Computed values

compound; space group; case; functional; remark; result
Mn2Lu; Cmcm, no. 63; -; DFT-r2SCAN; -; net magnetization 0.0 Bohr magnetons per atom
CdAg2SiTe2Se2; P1, no. 1; -; DFT-HSE06; -; computed smallest direct band-gap energy E_g,dir 1.54 eV
Fe6RhSi; P4/mmm; -; DFT-r2SCAN; -; "density 8.01 g/cm³; formation energy ΔE_cp relative to the most competing phases 106 meV/atom; cohesive energy 4.89 eV atom⁻¹; density of states at the Fermi level 0.70 per eV per atom"
Cu2CdSnTe2Se2; C2; temperature: 300; Boltzmann equation in r2SCAN; without scattering by electrons; "κ_l,avg (300 K, phonon BTE, r2SCAN) 4.09 W/mK; minimum over directions of the lattice thermal conductivity κ_l at 300 K from r2SCAN Boltzmann transport 3.71 W/mK; ratio of maximum to minimum directional lattice thermal conductivity at 300 K from the Boltzmann transport equation with the r2SCAN functional 1.17"